formula  system  functional  remark  result
oxygen-deficient Y-doped rutile TiO2 (2 Ti-site Y and 1 O vacancy in 8 f.u.)  Imm2 symmetry, lowest in energy of the configurations tested, relaxed at zero stress  r²SCAN+rVV10  not checked against measurements  ⟨Ti–X⟩ bond length 1.905 Å; shortest bond distance involving titanium 1.763 Å; effective CN of Ti atoms 4.9; Δr_max(Ti) from the ideal site 0.45 Å; ⟨Y–X⟩ bond length 2.239 Å; shortest bond distance involving yttrium 2.201 Å
rutile TiO2 with 1 Ga for Ti and 1 Ta for Ti in 16 formula units  lowest arrangement found, stress-free, space group Fmmm  r²SCAN+rVV10  not checked against measurements  ⟨Ti–X⟩ bond length 1.954 Å; shortest bond distance involving titanium 1.889 Å; effective CN of Ti atoms 5.9; Δr_max(Ti) from the ideal site 0.08 Å; ⟨Ta–X⟩ bond length 1.976 Å; shortest bond distance involving tantalum 1.970 Å
a (100) superlattice of rutile TiO2 and SiO2  2 and 2 cation planes in turn, stress-free, space group Pmn21  r²SCAN+rVV10  not checked against measurements  ⟨Ti–X⟩ bond length 1.927 Å; shortest bond distance involving titanium 1.877 Å; effective CN of Ti atoms 5.8; Δr_max(Ti) from the ideal site 0.13 Å; ⟨Si–X⟩ bond length 1.804 Å; shortest bond distance involving silicon 1.775 Å
anatase-phase TiO2 in which tellurium replaces 2 of the titanium atoms in 8 formula units  one SQS supercell relaxed to zero stress, P-1 symmetry  r²SCAN+rVV10  not checked against measurements  ⟨Ti–X⟩ bond length 1.920 Å; shortest bond distance involving titanium 1.826 Å; effective CN of Ti atoms 5.4; Δr_max(Ti) from the ideal site 0.59 Å; ⟨Te–X⟩ bond length 1.967 Å; shortest bond distance involving tellurium 1.892 Å
anatase TiO2 with 1 Sc for Ti and 1 Ta for Ti in 16 formula units  lowest arrangement found, stress-free, space group Pmm2  r²SCAN+rVV10  not checked against measurements  ⟨Ti–X⟩ bond length 1.948 Å; effective CN of Ti atoms 5.9; ⟨Sc–X⟩ bond length 2.046 Å; effective CN of Sc atoms 5.9; ⟨Ta–X⟩ bond length 1.963 Å; effective CN of Ta atoms 5.9
anatase TiO2 with 1 Sr for Ti and 2 Ta for Ti in 8 formula units  lowest arrangement found, stress-free, space group P1  r²SCAN+rVV10  not checked against measurements  ⟨Ti–X⟩ bond length 1.932 Å; effective CN of Ti atoms 5.5; ⟨Ta–X⟩ bond length 1.974 Å; effective CN of Ta atoms 5.9; ⟨Sr–X⟩ bond length 2.406 Å; effective CN of Sr atoms 5.7
TiO2 in the anatase structure  film orientation: (100), biaxial strain: -1%, space group: Imma, No. 74  r²SCAN+rVV10  not checked against measurements  ⟨Ti–X⟩ bond length 1.939 Å; shortest bond distance involving titanium 1.911 Å; effective CN of Ti atoms 6; Δr_max(Ti) from the ideal site 0.02 Å; Δr_max(O) from the ideal site 0.01 Å
α-PbO2-type TiO2 with 2 Gd for Ti and 1 O vacancy in 16 formula units  lowest arrangement found, stress-free, space group P1  r²SCAN+rVV10  not checked against measurements; the α-PbO2-type cell is partly reconstructed; the α-PbO2-type cell's phonons weren't tested  ⟨Ti–X⟩ bond length 1.923 Å; effective CN of Ti atoms 5.2; ⟨Gd–X⟩ bond length 2.344 Å; effective CN of Gd atoms 6.8
rutile TiO2 with 1 Zr for Ti in 8 formula units  stress-free, space group C2/m  r²SCAN+rVV10  not checked against measurements  ⟨Ti–X⟩ bond length 1.953 Å; shortest bond distance involving titanium 1.873 Å; effective CN of Ti atoms 5.8; Δr_max(Ti) from the ideal site 0.15 Å; ⟨Zr–X⟩ bond length 2.072 Å; shortest bond distance involving zirconium 2.060 Å
anatase TiO2 supercell of 8 formula units with 1 Y and 1 P substituting for Ti  lowest-energy configuration found, relaxed to zero stress, space group Cm  r²SCAN+rVV10  not checked against measurements; the anatase cell is partly reconstructed  ⟨Ti–X⟩ bond length 1.922 Å; shortest bond distance involving titanium 1.850 Å; effective CN of Ti atoms 5.4; Δr_max(Ti) from the ideal site 0.79 Å; ⟨Y–X⟩ bond length 2.279 Å; shortest bond distance involving yttrium 2.210 Å
α-PbO2-type TiO2 supercell (12 formula units) containing 2 In on the Ti sublattice and 1 oxygen vacancy  most stable configuration found, fully relaxed cell, P1 symmetry  r²SCAN+rVV10  not checked against measurements; the α-PbO2-type cell's phonons weren't tested  ⟨Ti–X⟩ bond length 1.928 Å; effective CN of Ti atoms 5.3; ⟨In–X⟩ bond length 2.121 Å; effective CN of In atoms 5.4
TiO2 in the anatase structure  I41/amd phase, (001) film under 50% of the coherent epitaxial strain for CaRuO3  r²SCAN+rVV10  not checked against measurements  ⟨Ti–X⟩ bond length 1.949 Å; shortest bond distance involving titanium 1.937 Å; effective CN of Ti atoms 6; Δr_max(Ti) from the ideal site 0.00 Å; Δr_max(O) from the ideal site 0.01 Å
α-PbO2-type TiO2 with 1 Sn for Ti in 16 formula units  stress-free, space group C2  r²SCAN+rVV10  not checked against measurements; the α-PbO2-type cell's phonons weren't tested  ⟨Ti–X⟩ bond length 1.941 Å; effective CN of Ti atoms 5.5; ⟨Sn–X⟩ bond length 2.041 Å; effective CN of Sn atoms 5.9
anatase-phase TiO2 in which 1 Al and 1 V replace Ti atoms in a cell of 8 formula units  most stable configuration found, fully relaxed cell, P2 symmetry  r²SCAN+rVV10  not checked against measurements  ⟨Ti–X⟩ bond length 1.938 Å; effective CN of Ti atoms 5.9; ⟨Al–X⟩ bond length 1.901 Å; effective CN of Al atoms 5.9; ⟨V–X⟩ bond length 1.863 Å; effective CN of V atoms 5.8
anatase-type TiO2 doped with 1 Ti-site Ta and 1 O-site N per 16 formula units  lowest in energy of the configurations tested, no applied stress, space group Pm  r²SCAN+rVV10  not checked against measurements  ⟨Ti–X⟩ bond length 1.948 Å; shortest bond distance involving titanium 1.889 Å; effective CN of Ti atoms 5.9; Δr_max(Ti) from the ideal site 0.08 Å; ⟨Ta–X⟩ bond length 1.981 Å; shortest bond distance involving tantalum 1.932 Å
brookite TiO2 with 2 Sr for Ti and 2 O vacancies in 8 formula units  lowest arrangement found, stress-free, space group P21  r²SCAN+rVV10  not checked against measurements; the brookite cell is probably only metastable; the brookite cell is partly reconstructed; the brookite cell's phonons weren't tested  ⟨Ti–X⟩ bond length 1.917 Å; effective CN of Ti atoms 5.2; ⟨Sr–X⟩ bond length 2.444 Å; effective CN of Sr atoms 4.8
anatase TiO2 with 1 Sc for Ti and 1 F for O in 8 formula units  lowest arrangement found, stress-free, space group Cmm2  r²SCAN+rVV10  not checked against measurements  ⟨Ti–X⟩ bond length 1.936 Å; shortest bond distance involving titanium 1.846 Å; effective CN of Ti atoms 5.8; Δr_max(Ti) from the ideal site 0.19 Å; ⟨Sc–X⟩ bond length 2.083 Å; shortest bond distance involving scandium 2.012 Å
rutile TiO2 with 2 Si for Ti in 8 formula units  one quasi-random cell, stress-free, space group Cm  r²SCAN+rVV10  not checked against measurements  ⟨Ti–X⟩ bond length 1.941 Å; shortest bond distance involving titanium 1.805 Å; effective CN of Ti atoms 5.8; Δr_max(Ti) from the ideal site 0.19 Å; ⟨Si–X⟩ bond length 1.772 Å; shortest bond distance involving silicon 1.705 Å